Calculated properties

r²SCAN predicts that ThNbAsH (space group P4/nmm) has an E<sub>f</sub> of -0.82 eV per atom. r²SCAN predicts that Cs<sub>3</sub>Pb<sub>3</sub>BiSb<sub>2</sub> (space group P3m1) has a cell volume per atom of 44.3 Å³ per atom.